Computed values

r2SCAN meta-GGA gives O diffusion along the Σ19 (116)[1-10] symmetric tilt grain boundary in bcc Mo (remark: this method missed its lab check) a migration barrier of the interstitial O (along [1-10]) of 0.78 eV and a migration barrier of the interstitial O (along [33-1]) of 2.67 eV.